Computed values

Crystal  Symmetry  Case  Method  Remark  Result
amorphous InGaO_x (In/Ga = 3/1)  -  O atom (neighbours Ga at 1.93 Å (which has 6 O), Ga at 1.98 Å (5 O), In at 2.24 Å (6 O), In at 2.27 Å (6 O)), defect-free, melt-quenched sample 8, broadened by 1 eV, energy scale aligned to the experimental peak of ZnO  r²SCAN with a full core hole  such values missed their lab check; a learned potential made the glass  photon energy at which the O K-edge absorption cross section first reaches 0.25 Mb 532.46 eV; spectral centroid E_c of the oxygen K-edge absorption in the range 528 to 548 eV 538.88 eV; location of the 1st of 3 maxima in the O K-edge absorption cross-section 534.4 eV; O K-edge XAS peak position (peak 2 of 3) 539.3 eV; O K-edge XANES peak position (peak 3 of 3) 541.0 eV
ordered Ga0.125Al0.875N  Cm, monoclinic  vanadium atom occupying a gallium lattice site, ordered alloy  r2SCAN meta-GGA  -  number of unpaired electrons per defect of charge +2 0.0; number of unpaired electrons per defect of charge +1 1; number of unpaired electrons per defect of charge 0 2; number of unpaired electrons per defect of charge -1 3; V local moment for q = +1 (PAW sphere) 0.96 Bohr magnetons; V local moment for q = 0 (PAW sphere) 1.80 Bohr magnetons